DFT results

Crystal & Space group & Case & Theory & Remark & Result \\
\hline
Y2CS & P63/mmc & (11-20) surface, 7.3 Å film & LDA & doubtful: it includes the strain energy of another functional's geometry & surface energy 1.62 J/m2 \\
FeCrCoO$_4$ & Imma, No. 74 & Ni$_{\mathrm{Fe}}$ center, 1 in 4 & HSE06 & not the ground state; doubtful: the run may have ended in a false, metastable or unconverged electronic or spin state & density of states within about 0.4 eV of the Fermi level 0.061 states/eV per atom; spin polarisation near the Fermi level 97.50 %; net spin moment of the cell 36 μB \\
NiSe & R$\bar{3}$m, No. 166 & ultrathin sheet, 4 layers & r2SCAN+D3(BJ) & - & cleavage energy 0.58 J/m2 \\
(110) CuSc$_3$Mg$_2$ surface & P4/mmm, No. 123 & 4.6 Å film & HSE06 & - & theoretical band gap 0.00 eV \\
TiCrIr6 & P-6m2 & neutral Cr-on-Ir antisite (site 2 of 2), 24-atom cell & HSE06 & doubtful: the cells may be in different spin or electronic states, so their differences needn't come from the stated change & density of states within about 0.4 eV of the Fermi level 0.528 states/eV per atom; net spin moment of the cell 7.864 μB \\
ordered Sb$_2$Se$_{0.5}$S$_{0.5}$Te$_2$ & Pm, No. 6 & - & PET-OMat-S+D3(BJ) (machine-learned potential) & - & formation energy -0.17 eV/atom \\
HgAg$_2$O$_4$ & I4$_1$/a, No. 88 & Zn$_{\mathrm{Ag}}$ center, 1 in 8 & LDA & - & theoretical gap between filled and empty levels 0.018 eV \\
CoIrHfSc & F$\bar{4}$3m, No. 216 & - & PBEsol & - & lattice constant a 6.325 Å; density 12.46 g/cm³; mean distance to the nearest neighbour 2.739 Å; mean distance from Hf to its 8 nearest neighbours 2.739 Å \\
Fe2Ge & P-62m & - & r2SCAN & - & density of states within about 0.2 eV of the Fermi level 0.445 states/eV per atom; spin polarisation near the Fermi level -53.67 %; largest spin moment on one atom 2.666 μB \\
NbCaO$_3$ & R3c, No. 161 & - & HISS & - & density of states within about 0.2 eV of the Fermi level 0.280 states/eV per atom \\
AlCo$_2$Si$_2$ & P$\bar{3}$m1, No. 164 & Cd$_{\mathrm{Al}}$ center, 1 in 9 & optB88-vdW & doubtful: it includes the strain energy of another functional's geometry & substitution energy 2.46 eV \\
Zn$_5$Hg$_2$Te$_7$ & Cm, No. 8 & - & MACE-MPA-0+D3(BJ) (machine-learned potential) & - & formation energy -0.29 eV/atom \\
ilmenite TiNiO$_3$ & R$\bar{3}$, No. 148 & Mn$_{\mathrm{Ti}}$ center, 25% Mn & PBEsol+DMFT & not the ground state & largest lasting moment of a d shell in the paramagnet 2.948 μB; largest instantaneous moment of a d shell 3.135 μB \\
Hf2Ti4In2C & I4/mmm & neutral Ti-on-Hf antisite, 36-atom cell & r2SCAN & - & density of states within about 0.4 eV of the Fermi level 0.938 states/eV per atom \\
TeS2 & C2 & Bi substituting for S, 1 in 16 & rev-vdW-DF2 & - & substitution energy 0.37 eV \\
(100) SnIn$_4$Te$_5$ surface & I4/mmm, No. 139 & 8.8 Å film & r2SCAN & - & mean distance to the nearest neighbour 2.970 Å \\
ordered Sn$_{0.0625}$Si$_{0.4375}$Ge$_{0.5}$ & P3m1, No. 156 & - & r2SCAN & - & theoretical widest gap near the Fermi level 0.377 eV; theoretical gap between filled and empty levels 0.377 eV \\
Ga$_5$Mg$_2$ & I4/mmm, No. 139 & - & r2SCAN+SOC & - & density of states within about 0.4 eV of the Fermi level 0.228 states/eV per atom \\
ZnPrSbO & P4/nmm, No. 129 & - & LDA+U & - & largest spin moment on one atom 1.925 μB \\
(100) ordered PbS$_{0.2}$Se$_{0.8}$ surface & I4/m, No. 87 & 9.6 Å film & WC & doubtful: it includes the strain energy of another functional's geometry & surface energy 0.40 J/m2 \\
(100) OsCuSr$_2$O$_6$ surface & I4/m, No. 87 & 10.7 Å film & r2SCAN+D3(BJ)-ATM & - & largest spin moment on one atom 0.937 μB \\
Fe$_4$TiMg & F$\bar{4}$3m, No. 216 & Vac$_{\mathrm{Ti}}^{0}$ center, 24-atom cell & r2SCAN & doubtful & density of states within about 0.4 eV of the Fermi level 0.697 states/eV per atom; spin polarisation near the Fermi level -47.81 %; net spin moment of the cell 34.2 μB; largest spin moment on one atom 2.639 μB \\
Y2PtAg & P4/mmm & (110) surface, 7.4 Å film & HSE06 & - & theoretical band gap 0.00 eV \\
fluorite-type CoSi$_2$ & Fm$\bar{3}$m, No. 225 & Cr$_{\mathrm{Si}}$ center, 1 in 16 & BEEF-vdW & - & density of states within about 0.4 eV of the Fermi level 0.397 states/eV per atom \\
Pd$_3$MgO$_6$ & Cmmm, No. 65 & Ir$_{\mathrm{Pd}}$ center (6-fold site), 1 in 12 & PBEsol & - & net spin moment of the cell 0.999 μB; largest spin moment on one atom 0.415 μB \\
Au3InGaSn & P21/m & - & HSE06 & - & density of states within about 0.4 eV of the Fermi level 0.292 states/eV per atom \\
CrLa$_2$CaO$_6$ & R$\bar{3}$, No. 148 & - & r2SCAN & - & spin polarisation near the Fermi level 100 %; largest spin moment on one atom 1.827 μB \\
(11$\bar{2}$0) IrRu surface & P$\bar{6}$m2, No. 187 & 5.4 Å film & HSE12s & doubtful: it includes the strain energy of another functional's geometry & surface energy 3.61 J/m2 \\
WNi3Zn2 & P4/mmm & - & HSE12s & - & theoretical band gap 0.00 eV \\
GaNa$_2$BO$_4$ & I$\bar{4}$, No. 82 & - & PBEsol & - & density 3.707 g/cm³; mean distance to the nearest neighbour 1.749 Å; lattice constant a 4.939 Å; lattice constant c 6.996 Å; mean distance from Na to its 4 nearest neighbours 2.331 Å \\
Sc3Te2S2 & C2/m & - & PET-OMat-S (machine-learned potential) & without LO-TO splitting & highest zone-center phonon frequency 285 cm-1 \\
(10$\bar{1}$1) Al$_6$Cu$_7$ surface & R$\bar{3}$m, No. 166 & 4.1 Å film & PBEsol & - & work function 4.48 eV \\